DFT results

- KGaTiO4 (No. 82): r²SCAN hole self-trapping energy 0.94 eV, self-trapped hole (STH) level above Ev 2.06 eV